ordered Sn0.5Ge0.5Se in Pmc21
functional: DD-r²SCANH with spin-orbit coupling
theoretical band gap: 1.1 eV

InAlS2 in I-42d
functional: HSE06 hybrid DFT
theoretical band gap: 2.3 eV

LiAgCrO4 in R3
functional: HSE06 hybrid DFT
theoretical band gap: 3.0 eV

Zr3Hg in Pm-3m
functional: r2SCAN meta-GGA
theoretical band gap: 0.0 eV

Li3PO2S2 in P21
functional: HSE06 hybrid DFT
theoretical band gap: 4.7 eV

CsTlCl4 in I41/a
functional: HSE06 hybrid DFT
theoretical band gap: 3.9 eV

CdSiN2 in I-42d
functional: r2SCAN meta-GGA
theoretical band gap: 2.2 eV

In4TaMoS4 in P-6m2
functional: rev-vdW-DF2
theoretical band gap: 0.0 eV